Calculated properties

formula  space group  functional  formation energy per atom [eV atom⁻¹]  expt.
trigonal intermetallic LiMg2Ag3  P-3m1  PBE+D4  -0.16  -
trigonal cesium gold telluride CsAu3Te2  P-3m1  r²SCAN  -0.46  -
cubic vanadium ruthenium silicide VRuSi  F-43m  rev-vdW-DF2  -0.21  -
tetragonal vanadium niobium carbide VNbC  I-4m2  GGA-PBEsol  -0.36  -
chalcopyrite AgInSe2  I-42d  PET-OMAD-S (machine-learned potential)  -0.37  formation enthalpy -241.8 kJ/mol
cubic intermetallic MgPdBi  F-43m  GGA-PBEsol  -0.49  -
SbBN2  P-4m2  PET-MAD-S 1.6 (machine-learned potential)  0.38  -
tetragonal intermetallic Ru2Ti3  I4/mmm  GGA-PBE  -0.62  -